Relaxed structures from a DFT study of Cl at the coincidence interface of Ru(0001) with two sheets of graphene

They can include metastable forms and reference structures, such as a clean host or a free molecule. Learned potentials proposed many of the starting structures, and made any amorphous part.

A slab (C64ClRu91), relaxed in r2SCAN+rVV10 with the first 45 atoms held:
156
Lattice="9.4387 2.3355 0 -6.7419 7.0064 0 0 0 32.23" pbc="T T F"
C 0.99 0.979 9.718
C 2.339 0.591 9.763
C 3.349 1.564 9.815
C 0.652 2.34 9.763
C 9.419 2.34 9.763
C -0.696 2.728 9.815
C 8.071 2.727 9.815
C 3.01 2.925 9.8
C 1.661 3.314 9.815
C 5.372 3.507 9.839
C 4.023 3.898 9.829
C 7.733 4.089 9.8
C 6.385 4.48 9.829
C 3.686 5.261 9.839
C 6.048 5.844 9.839
C -4.065 6.236 9.815
C 4.7 6.234 9.829
C 4.363 7.597 9.8
C 3.015 7.985 9.815
C 4.696 1.176 9.93
C 7.061 1.758 9.931
C 5.709 2.147 9.916
C -1.033 4.089 9.93
C -2.381 4.481 9.916
C 1.326 4.673 9.931
C 2.339 5.649 9.916
C -2.72 5.847 9.931
C 2.005 7.013 9.93
C -0.021 5.062 10.002
C -1.71 6.819 10.002
C 0.657 7.403 10.002
C -0.358 6.428 10.066
Ru -0.355 1.76 13.117
Ru 2.34 1.753 13.117
Ru 5.035 1.762 13.11
Ru -1.71 4.089 13.11
Ru 1.001 4.087 13.111
Ru 3.694 4.088 13.114
Ru 6.385 4.1 13.114
Ru -5.756 6.429 13.117
Ru -3.065 6.421 13.111
Ru -0.358 6.428 13.096
Ru 2.343 6.426 13.11
Ru 5.028 6.424 13.114
Ru 0.99 8.775 13.111
Cl 0.233 3.858 3.641
C -0.364 1.343 6.5
C 1.993 1.926 6.5
C 0.647 2.315 6.516
C 4.353 2.51 6.502
C 3.005 2.899 6.505
C -2.049 3.094 6.526
C 6.715 3.094 6.503
C 5.366 3.483 6.503
C 0.309 3.677 6.538
C 7.726 4.067 6.506
C 2.668 4.261 6.525
C -3.735 4.845 6.508
C 5.029 4.845 6.504
C 3.679 5.234 6.512
C -2.724 5.817 6.523
C 6.041 5.818 6.512
C -5.421 6.597 6.485
C 3.343 6.596 6.508
C 1.994 6.985 6.523
C -3.062 7.18 6.506
C -4.41 7.57 6.488
C 4.354 7.57 6.494
C -0.702 7.763 6.528
C -2.051 8.153 6.512
C 1.658 8.348 6.507
C 0.31 8.737 6.513
C 2.669 9.322 6.489
C -1.04 4.066 6.551
C 1.321 4.651 6.551
C -1.376 5.427 6.552
C 0.984 6.011 6.551
C -0.365 6.401 6.55
Ru -0.357 4.872 15.149
Ru -1.705 7.205 15.149
Ru 0.989 7.205 15.15
Ru -1.706 2.537 15.157
Ru 0.993 2.536 15.154
Ru 3.69 2.534 15.157
Ru 6.384 2.536 15.155
Ru 9.079 2.535 15.155
Ru -3.055 4.869 15.155
Ru 2.341 4.87 15.155
Ru 5.036 4.87 15.161
Ru -4.402 7.204 15.154
Ru 3.686 7.204 15.157
Ru -0.358 1.757 17.288
Ru 2.339 1.756 17.288
Ru 5.036 1.754 17.287
Ru -1.706 4.093 17.287
Ru 0.989 4.093 17.286
Ru 3.686 4.091 17.289
Ru 6.384 4.091 17.289
Ru -5.752 6.427 17.288
Ru -3.054 6.427 17.286
Ru -0.358 6.427 17.283
Ru 2.337 6.427 17.287
Ru 5.035 6.428 17.289
Ru 0.989 8.761 17.286
Ru -1.707 2.534 19.421
Ru 0.99 2.534 19.421
Ru 3.687 2.533 19.421
Ru 6.384 2.533 19.421
Ru 9.08 2.533 19.421
Ru -3.055 4.869 19.421
Ru -0.358 4.869 19.421
Ru 2.338 4.869 19.421
Ru 5.035 4.869 19.422
Ru -4.403 7.204 19.421
Ru -1.706 7.204 19.421
Ru 0.99 7.204 19.421
Ru 3.686 7.204 19.421
Ru -0.358 1.756 21.558
Ru 2.338 1.756 21.558
Ru 5.035 1.756 21.558
Ru -1.706 4.092 21.558
Ru 0.99 4.092 21.558
Ru 3.687 4.091 21.558
Ru 6.384 4.092 21.558
Ru -5.752 6.427 21.558
Ru -3.055 6.427 21.558
Ru -0.358 6.427 21.558
Ru 2.338 6.427 21.558
Ru 5.035 6.427 21.558
Ru 0.99 8.763 21.558
Ru -1.705 2.535 23.688
Ru 0.991 2.535 23.688
Ru 3.688 2.535 23.688
Ru 6.385 2.535 23.688
Ru 9.082 2.535 23.688
Ru -3.054 4.87 23.688
Ru -0.357 4.87 23.689
Ru 2.34 4.87 23.688
Ru 5.036 4.87 23.688
Ru -4.402 7.206 23.688
Ru -1.705 7.205 23.689
Ru 0.991 7.206 23.689
Ru 3.688 7.206 23.688
Ru -0.358 1.758 25.733
Ru 2.339 1.757 25.733
Ru 5.036 1.757 25.733
Ru -1.706 4.093 25.733
Ru 0.991 4.093 25.733
Ru 3.688 4.093 25.733
Ru 6.384 4.093 25.733
Ru -5.751 6.428 25.733
Ru -3.054 6.428 25.733
Ru -0.358 6.428 25.733
Ru 2.339 6.428 25.733
Ru 5.036 6.428 25.733
Ru 0.991 8.764 25.733

A slab (C64ClRu91), relaxed in r2SCAN+rVV10 with the first 45 atoms held:
156
Lattice="9.4387 2.3355 0 -6.7419 7.0064 0 0 0 32.23" pbc="T T F"
C 0.99 0.979 9.718
C 2.339 0.591 9.763
C 3.349 1.564 9.815
C 0.652 2.34 9.763
C 9.419 2.34 9.763
C -0.696 2.728 9.815
C 8.071 2.727 9.815
C 3.01 2.925 9.8
C 1.661 3.314 9.815
C 5.372 3.507 9.839
C 4.023 3.898 9.829
C 7.733 4.089 9.8
C 6.385 4.48 9.829
C 3.686 5.261 9.839
C 6.048 5.844 9.839
C -4.065 6.236 9.815
C 4.7 6.234 9.829
C 4.363 7.597 9.8
C 3.015 7.985 9.815
C 4.696 1.176 9.93
C 7.061 1.758 9.931
C 5.709 2.147 9.916
C -1.033 4.089 9.93
C -2.381 4.481 9.916
C 1.326 4.673 9.931
C 2.339 5.649 9.916
C -2.72 5.847 9.931
C 2.005 7.013 9.93
C -0.021 5.062 10.002
C -1.71 6.819 10.002
C 0.657 7.403 10.002
C -0.358 6.428 10.066
Ru -0.355 1.76 13.117
Ru 2.34 1.753 13.117
Ru 5.035 1.762 13.11
Ru -1.71 4.089 13.11
Ru 1.001 4.087 13.111
Ru 3.694 4.088 13.114
Ru 6.385 4.1 13.114
Ru -5.756 6.429 13.117
Ru -3.065 6.421 13.111
Ru -0.358 6.428 13.096
Ru 2.343 6.426 13.11
Ru 5.028 6.424 13.114
Ru 0.99 8.775 13.111
Cl -4.182 7.534 3.624
C 0.034 0.035 6.499
C 2.392 0.619 6.515
C 4.751 1.202 6.536
C -0.304 1.397 6.49
C -1.651 1.787 6.49
C 7.112 1.787 6.512
C 2.055 1.982 6.514
C 0.708 2.37 6.5
C 4.414 2.565 6.514
C 3.066 2.954 6.511
C -1.99 3.15 6.501
C 6.775 3.149 6.498
C -3.339 3.54 6.503
C 5.425 3.538 6.501
C 0.37 3.732 6.508
C -0.978 4.123 6.515
C 2.73 4.316 6.506
C 1.381 4.706 6.514
C -3.675 4.902 6.516
C 5.089 4.901 6.498
C -5.024 5.292 6.512
C 3.741 5.29 6.502
C -1.316 5.485 6.535
C -2.664 5.875 6.537
C 1.044 6.069 6.523
C -0.305 6.458 6.536
C -5.361 6.652 6.514
C 3.404 6.653 6.506
C 2.056 7.042 6.513
C -3 7.236 6.541
C -0.642 7.82 6.533
C 1.719 8.405 6.506
Ru -0.357 4.872 15.149
Ru -1.705 7.205 15.149
Ru 0.989 7.205 15.15
Ru -1.706 2.537 15.157
Ru 0.993 2.536 15.154
Ru 3.69 2.534 15.157
Ru 6.384 2.536 15.155
Ru 9.079 2.535 15.155
Ru -3.055 4.869 15.155
Ru 2.341 4.87 15.156
Ru 5.036 4.87 15.161
Ru -4.402 7.204 15.155
Ru 3.686 7.204 15.157
Ru -0.358 1.757 17.288
Ru 2.339 1.756 17.288
Ru 5.036 1.754 17.287
Ru -1.706 4.093 17.287
Ru 0.989 4.093 17.286
Ru 3.686 4.091 17.289
Ru 6.384 4.091 17.289
Ru -5.752 6.427 17.288
Ru -3.054 6.427 17.286
Ru -0.358 6.427 17.283
Ru 2.337 6.427 17.287
Ru 5.035 6.428 17.289
Ru 0.989 8.761 17.286
Ru -1.707 2.534 19.421
Ru 0.99 2.534 19.42
Ru 3.687 2.533 19.421
Ru 6.384 2.533 19.421
Ru 9.08 2.534 19.421
Ru -3.055 4.869 19.421
Ru -0.358 4.869 19.421
Ru 2.338 4.869 19.421
Ru 5.035 4.869 19.422
Ru -4.403 7.204 19.421
Ru -1.706 7.204 19.421
Ru 0.99 7.204 19.421
Ru 3.686 7.204 19.421
Ru -0.358 1.756 21.558
Ru 2.338 1.756 21.558
Ru 5.035 1.756 21.558
Ru -1.706 4.092 21.558
Ru 0.99 4.092 21.558
Ru 3.687 4.091 21.558
Ru 6.384 4.092 21.558
Ru -5.752 6.427 21.558
Ru -3.055 6.427 21.558
Ru -0.358 6.427 21.558
Ru 2.338 6.427 21.558
Ru 5.035 6.427 21.558
Ru 0.99 8.763 21.558
Ru -1.705 2.535 23.688
Ru 0.991 2.535 23.688
Ru 3.688 2.535 23.688
Ru 6.385 2.535 23.688
Ru 9.082 2.535 23.688
Ru -3.054 4.87 23.688
Ru -0.357 4.87 23.688
Ru 2.34 4.87 23.688
Ru 5.036 4.87 23.688
Ru -4.402 7.206 23.688
Ru -1.705 7.205 23.688
Ru 0.991 7.206 23.689
Ru 3.688 7.206 23.688
Ru -0.358 1.758 25.733
Ru 2.339 1.757 25.733
Ru 5.036 1.757 25.733
Ru -1.706 4.093 25.733
Ru 0.991 4.093 25.733
Ru 3.688 4.093 25.733
Ru 6.384 4.093 25.733
Ru -5.751 6.428 25.733
Ru -3.054 6.428 25.733
Ru -0.358 6.428 25.733
Ru 2.339 6.428 25.733
Ru 5.036 6.428 25.733
Ru 0.991 8.764 25.733
